transition-state theory on rev-vdW-DF2//r2SCAN+rVV10 gives the reaction [C2F3O2]* + HfCp(NMe2)3 → NMe2* + [C2F3O2]Hf(C5H5)(NMe2)2* (HfCp(NMe2)3 = (cyclopentadienyl)tris(dimethylamido)hafnium) at a full inhibitor layer of CF3COOH (bound by CF3COOH + OH* → C2O2F3* + H2O; 4.2 per nm²) on non-crystalline HfO2 with 6.7 surface OH groups per square nanometer (1.19 nm² cell, gas at 10 Pa) (remark: not checked against measurements; an unconfirmed saddle; one patch of a glass that a learned potential made; with estimated vibrations) a Arrhenius activation energy of the reaction from the adsorbed state (250 °C) of 1.46 eV, a log10 of the rate constant of the reaction from the adsorbed state in s⁻¹ (250 °C) of -3.4, a log10 of the reverse rate constant in s⁻¹ (250 °C) of 3.8 and a log10 of the forward rate per site in s⁻¹, ignoring the reverse reaction (250 °C) of -14.3.